SrCaU2O8 (P2/m); DFT-PBEsol; S-wave velocity of the polycrystalline material 2.849 km/s; elastic Debye temperature θ$_D$ 403.4 K
In$_5$AlN$_5$As (P1, no. 1); mBEEF; D(E) averaged from about 0.4 eV below to about 0.4 eV above E$_F$ 0.063 states/eV per atom